When the (100) surface plane of CaNi$_3$Sb$_2$ in C2/m (7.1 Å thick film) is calculated with DFT (r2SCAN), the nearest-neighbor distance averaged over all atoms is 2.521 Å, the separation of the film's two opposite outermost atomic planes is 5.897 Å and the shortest nearest-neighbor distance is 2.359 Å. When YSc2Pd3 in P4/mmm is calculated with hybrid DFT (HSE06), the calculated band gap is 0.00 eV. When the (100) surface plane of Zr$_2$PtSi$_2$ in Immm (3.8 Å thick film) is calculated with DFT (r2SCAN) (remark: doubtful), the DOS within ~0.2 eV of E$_F$ is 0.926 states/eV per atom. When the (100) surface plane of BaAu$_2$GaAl in P4/nmm (6.9 Å thick film) is calculated with HISS, the work function Φ is 3.32 eV. We ran DFT (PBEsol) on the (110) surface plane of BiNbO$_4$ in Cmc2$_1$ (7.6 Å thick film) and found that its ionisation energy is 6.71 eV. When TbTlSe2 in R-3m is calculated with v2-sregTM, the net spin moment is 1.49 Bohr magnetons per atom. When the (001) surface plane of HgP$_2$ in P4$_3$2$_1$2 (14.7 Å thick film) is calculated with DFT (LDA), the electron affinity χ is 3.47 eV. When neutral interstitial Si (Si$_{\mathrm{i}}$) in Zr$_2$IrPt$_3$Si$_4$ in P$\bar{4}$m2 (40-atom cell, μ$_i$ = μ$_i$(pure element)) is calculated with r²SCAN+D3(BJ), the ΔE$_f$ is 3.69 eV. We ran DFT (r2SCAN) on substitutional Ni on the Ag site (Ni$_{\mathrm{Ag}}$) in Zr$_6$AuAg in Pm$\bar{3}$ (1 out of 4) and found that its DOS within ~0.4 eV of E$_F$ is 1.029 states/eV per atom. We ran PET-OMat-S (machine-learned potential) on the (110) surface of YScCu2 in P4/mmm (9.4 Å film) and found that its surface energy σ is 0.95 J/m^2. We ran DFT (PBEsol) on substitutional N on the B site (N$_{\mathrm{B}}$) (next to 6 B) in B$_{13}$C$_2$ in R$\bar{3}$m (dopant: N, 1.92%) (remark: doubtful: the cell isn't fully relaxed) and found that its DOS within ~0.4 eV of E$_F$ is 0.148 states/eV per atom. We ran AM05 on FeMn$_2$Pd$_2$Ni$_3$ in P2/m (remark: not the ground state; doubtful: it includes the strain energy of another functional's geometry) and found that its formation energy from the elements is 0.07 eV per atom. When the (111) surface plane of Nb$_2$Ru$_6$B in Fm$\bar{3}$m (18.2 Å thick film) is calculated with BEEF-vdW, the DOS within ~0.2 eV of E$_F$ is 0.920 states/eV per atom. We ran SevenNet-l3i5+D3(BJ) (machine-learned potential) on a neutral In vacancy (next to 1 Ga, 1 Se and 2 Te) in In3GaTe2Se2 in Pm (32-atom cell, from the pure elements) and found that its ΔE$_f$ is 1.46 eV. We ran DFT (r2SCAN) on the (110) surface plane of Nb$_2$VMo in F$\bar{4}$3m (8.9 Å thick film) and found that its DOS within ~0.2 eV of E$_F$ is 1.068 states/eV per atom. When Cu substituting for Ir in IrIn6 in P4/mmm (1 in 4) is calculated with r²SCAN+rVV10 (remark: doubtful), the ΔE$_{sub}$ is 0.67 eV. When substitutional C on the B site (C$_{\mathrm{B}}$) in BaAg$_2$BSe$_4$ in I$\bar{4}$2m (1 out of 4) is calculated with r²SCAN+SOC, the DOS within ~0.4 eV of E$_F$ is 0.310 states/eV per atom. We ran DFT (PBEsol) on the (100) surface plane of LaBiO$_2$Te in I4mm (6.1 Å thick film) and found that its surface energy σ is 0.95 J/m^2. We ran PBEsol+D3 on the (100) surface plane of CaAl$_4$ in I4/mmm (6.4 Å thick film) and found that its work function Φ is 4.09 eV. When a neutral Sc monovacancy (V$_{\mathrm{Sc}}$) in ScPdIn$_5$ in P4/mmm (28-atom cell, μ$_i$ = μ$_i$(pure element)) is calculated with hybrid DFT (HSE06) (remark: doubtful: it includes the strain energy of another functional's geometry), the ΔE$_f$ is 1.13 eV. We ran DFT (PBEsol) on the (100) surface plane of CrB-type ScSi (5.9 Å thick film) and found that its work function Φ is 3.96 eV. When substitutional In on the Ni site (In$_{\mathrm{Ni}}$) in spinel Ni$_2$GeO$_4$ (1 out of 8) is calculated with hybrid DFT (HSE06) (remark: doubtful: the moment doesn't fit the electron count, so bands are partly filled on this k-mesh), the calculated max. energy gap near E$_F$ is 3.060 eV, the calculated HOMO-LUMO gap is 0.000 eV, the net spin magnetisation per cell is 13.5 μ_B and the maximum local spin moment is 1.713 μ_B. When neutral interstitial O (O$_{\mathrm{i}}$) in HfSnO$_4$ in Cmmm (48-atom simulation cell) is calculated with HSEsol+SOC, the calculated max. energy gap near E$_F$ is 4.216 eV and the calculated HOMO-LUMO gap is 4.216 eV. We ran r²SCAN+D3(BJ) on CaMgCu in P4/nmm and found that its formation energy from the elements is -0.06 eV per atom.